Simulation summary

compound	symmetry	system	functional	N(E) within ~0.4 eV of EF [states/eV per atom]
tetragonal SrAuSi3	I4mm	In_Au, 1 in every 5 substituted	PBEsol+D3(BJ)	0.258